Si (Fd-3m), in biaxial tension in (110), equal strains in the plane, free along its normal / r2SCAN / distance between the Si-Si neighbours that the load stretches most (at 0% biaxial strain) 2.356 Å / distance between the Si-Si neighbours that the load stretches most (at 0.8% biaxial strain) 2.370 Å / distance between the Si-Si neighbours that the load stretches most (at 2% biaxial strain) 2.393 Å / distance between the Si-Si neighbours that the load stretches most (at 4% biaxial strain) 2.433 Å / distance between the Si-Si neighbours that the load stretches most (at 6% biaxial strain) 2.476 Å / distance between the Si-Si neighbours that the load stretches most (at 8% biaxial strain) 2.521 Å